With r2SCAN+rVV10, we obtain for a surface N atom (bonded to 4 Ta, and to Si of the adsorbate; 0.3 Å above the adsorbate-free surface's top heavy atom) beside intact adsorbed Si2Cl6 on bare cubic TaN(100), distorted (coverage 0.65 per nm²) (remark: the thin slab distorts; the surface is metastable, as it has a lower form; partly dissociated, with a bond stretched by over 18%) a shortest bond length N-Ta of 2.19 Å, a longest bond length N-Ta of 2.25 Å and a bond length N-Si (to the adsorbate) of 1.78 Å.